Formula & Symmetry & Functional & Remark & Magnetic moment [Bohr magnetons per atom] \\
\hline
monoclinic Mg3Hg4Cd8SnS16 & Pm, monoclinic & HSEsol & - & 0.0 \\
monoclinic Cs2Rb3Na2Ag8V5O20 & C2, monoclinic & r2SCAN+rVV10 & - & 0.0 \\
trigonal KCo4Si8 & P-3m1, trigonal & r2SCAN meta-GGA & - & 0.0 \\
rhombohedral Gd2MgO2Se2 & R-3m, rhombohedral & r2SCAN meta-GGA & - & 0.0 \\
W3Al2Si4 & C2 & r2SCAN meta-GGA & - & 0.0 \\
monoclinic LiAgZn4Al2O8 & P21/c, monoclinic & r2SCAN meta-GGA & - & 0.0 \\
tetragonal Mg24HgZn7O32 & P-42m, tetragonal & r2SCAN meta-GGA & - & 0.0 \\
cubic Y2PdPb6 & Fm-3m, cubic & r2SCAN meta-GGA & - & 0.0 \\
BaYGe & P4/nmm & r2SCAN meta-GGA & - & 0.0 \\
rhombohedral YInS2 & R-3m, rhombohedral & HSE06 hybrid DFT & - & 0.0 \\
tetragonal BaGdFe3B3F & P4/nmm, tetragonal & r2SCAN meta-GGA & the magnetic order is undecided & 0.5 \\
Hf11N15 & C2/m & r2SCAN meta-GGA & the magnetic order is undecided & 0.0 \\
monoclinic CsAuU2V2O12 & Pc, monoclinic & r2SCAN meta-GGA & - & 0.0 \\
Cs2Hf9N12 & C2/m & r2SCAN meta-GGA & - & 0.0 \\
rhombohedral Cs3Ga13As10 & R-3, rhombohedral & r2SCAN+rVV10 & - & 0.0 \\
triclinic Sm2MnRhO6 & P-1, triclinic & r2SCAN+U & 4f moments left out & 0.0 \\
hexagonal RbLaO2 & P63/mmc, hexagonal & r2SCAN+rVV10 & - & 0.0 \\
layered Li2MnO3 & C2/m, monoclinic & r2SCAN+rVV10 & - & 0.0 \\
orthorhombic NbPt & Pmmm, orthorhombic & r2SCAN meta-GGA & - & 0.0 \\
orthorhombic Ti3VC4 & Cmmm, orthorhombic & r2SCAN meta-GGA & - & 0.0 \\
monoclinic Mg4CdIn4Ga2O8(PO4)4 & C2/m, monoclinic & r2SCAN+rVV10 & - & 0.0 \\
rhombohedral Gd2VO2Se2 & R-3m, rhombohedral & r2SCAN meta-GGA & - & 0.0 \\
tetragonal La3Ti2N6 & I4/mmm, tetragonal & r2SCAN meta-GGA & - & 0.0 \\
rhombohedral Cu3Ga4PS6 & R3, rhombohedral & r2SCAN meta-GGA & - & 0.0 \\